Computed values

With r2SCAN meta-GGA, we obtain for Cs2S2O7 (C2, No. 5) a magnetic moment of 0.00 μ_B/atom.
With r²SCANh, we obtain for tetragonal double perovskite Sr2CdWO6 (I4/m, No. 87) a magnetic moment of 0.00 μ_B/atom.
Calculations on CaGe3 (I4/mmm) with r2SCAN meta-GGA yield a magnetic moment of 0.00 μ_B/atom.
With r²SCAN+U+rVV10, we obtain for WF3 (C2/m) a magnetic moment of 0.00 μ_B/atom.
Calculations on SrCa3Cu (Cmcm, No. 63) with r2SCAN meta-GGA yield a magnetic moment of 0.00 μ_B/atom.
With r2SCAN meta-GGA, we obtain for DyRh3B (Pm-3m) (remark: 4f moments left out; the magnetic order is undecided) a magnetic moment of 0.11 μ_B/atom.
Calculations on CH3I (Pnma, No. 62) with r²SCAN+D4 yield a magnetic moment of 0.00 μ_B/atom.
With r²SCAN+rVV10, we obtain for InPaO4 (C2/c, No. 15) a magnetic moment of 0.00 μ_B/atom.
Calculations on CrAs2O7 (C2/c, No. 15) with r²SCAN+U (remark: the magnetic order is undecided) yield a magnetic moment of 0.20 μ_B/atom.
Calculations on KZnAs (P63/mmc, No. 194) with optB86b-vdW yield a magnetic moment of 0.00 μ_B/atom.
With r2SCAN meta-GGA, we obtain for Zr2VFe3 (P63/mmc, No. 194) a magnetic moment of 0.63 μ_B/atom.
With r2SCAN meta-GGA, we obtain for K4BeTe3O12 (R-3m, No. 166) a magnetic moment of 0.00 μ_B/atom.
With HSE06 hybrid DFT, we obtain for CsCaAlF6 (F-43m, No. 216) a magnetic moment of 0.00 μ_B/atom.
Calculations on Mo3B2S9 (P-62m, No. 189) with r²SCAN+rVV10 yield a magnetic moment of 0.00 μ_B/atom.
Calculations on CaMgP2Se6 (R3, No. 146) with r²SCAN+rVV10 yield a magnetic moment of 0.00 μ_B/atom.
Calculations on TiSi2O6 (C2/c, No. 15) with r2SCAN meta-GGA yield a magnetic moment of 0.00 μ_B/atom.
Calculations on KBaLaTiO5 (P4/n) with r2SCAN meta-GGA yield a magnetic moment of 0.00 μ_B/atom.
With r²SCAN+U, we obtain for La2NiRuO6 (R-3) a magnetic moment of 0.00 μ_B/atom.
With r²SCAN+rVV10, we obtain for GeSi3As (P-3m1) a magnetic moment of 0.00 μ_B/atom.
With HSEsol, we obtain for CaZn2P2 (P-3m1, No. 164) a magnetic moment of 0.00 μ_B/atom.
With r²SCAN+rVV10, we obtain for K3GdF6 (P21/m, No. 11) (remark: the magnetic order is undecided) a magnetic moment of 0.70 μ_B/atom.
Calculations on RbLi2YF6 (P2/c, No. 13) with r2SCAN meta-GGA yield a magnetic moment of 0.00 μ_B/atom.
Calculations on RbVF4 (P4/mbm, No. 127) with r²SCAN+U (remark: the magnetic order is undecided) yield a magnetic moment of 0.33 μ_B/atom.
Calculations on Na3OCl (Pm-3m, No. 221) with DFT (PBE) yield a magnetic moment of 0.00 μ_B/atom.
With r2SCAN meta-GGA, we obtain for HoAgSe2 (I-42d, No. 122) (remark: 4f moments left out) a magnetic moment of 0.00 μ_B/atom.
Calculations on Mo2NiCuP4 (P-3m1, No. 164) with r2SCAN meta-GGA yield a magnetic moment of 0.00 μ_B/atom.
With r²SCAN+rVV10, we obtain for NaBaAu3Sb2 (R-3m, No. 166) a magnetic moment of 0.00 μ_B/atom.
With r²SCAN+rVV10, we obtain for MnCr2Se4 (C2/m, No. 12) a magnetic moment of 0.00 μ_B/atom.
Calculations on LiPF6 (P-31c, No. 163) with r2SCAN meta-GGA yield a magnetic moment of 0.00 μ_B/atom.
Calculations on RbPt2S2 (P-6m2) with HSEsol yield a magnetic moment of 0.00 μ_B/atom.
Calculations on Bi2ZnTiO6 (Amm2, No. 38) with HSE06+D3 yield a magnetic moment of 0.00 μ_B/atom.
With r2SCAN meta-GGA, we obtain for MnAuTe4 (P2/m) a magnetic moment of 0.67 μ_B/atom.